Simulation summary

Compound, Symmetry, Case, Theory, Result
wurtzite GaN, P63mc, "interstitial Au, charge +2, spin 1/2, about Cs symmetry, nucleus: N with 4 Ga at 1.92 to 1.95 Å, 2.91 Å from the atom with the most spin, mean of 2 alike", DD-PBE0 on HSE06 geometries, ¹⁴N isotropic hyperfine coupling constant 3.60 MHz; ¹⁴N anisotropic hyperfine constant b (A∥ = a + 2b) 1.88 MHz; integrated spin magnetization in the atom's Voronoi volume 0.032 electrons
wurtzite AlN, P63mc, "W on Al's site, charge +1, spin 1, about C3v symmetry, nucleus: N with 4 Al at 1.86 to 1.90 Å, 4.23 Å from the atom with the most spin, mean of 6 alike", DD-PBE0 on HSE06 geometries, ¹⁴N isotropic hyperfine coupling constant 0.51 MHz; ¹⁴N anisotropic hyperfine constant b (A∥ = a + 2b) 0.11 MHz; ¹⁴N nuclear quadrupole coupling constant -0.09 MHz; integrated spin magnetization in the atom's Voronoi volume 0.002 electrons